Simulation summary

the gas-phase dissociative ionization e⁻ + Co(SiCl3)(CO)4 → Co(CO)4 + SiCl3⁺ + 2 e⁻; ωB97M-V//ωB97X-D3(BJ) (remark: not checked against measurements; the double hybrid and the other functionals disagree); thermodynamic threshold energy at 0 K 10.31 eV
amorphous InGaZnO4, Zn atom (bonded to 4 O; 3.66 Å from the defect) at an O vacancy holding one H (charge +1; as H on metal; the missing O was bonded to 2 Ga and 2 Zn; nearest metals Zn at 1.7 Å, Ga at 1.7 Å, Ga at 2.3 Å, Zn at 2.6 Å and Zn at 3.6 Å); HSE06 on r²SCAN geometries (remark: such values missed their lab check; a learned potential made the glass); ⁶⁷Zn quadrupolar coupling constant C_Q 20.8 MHz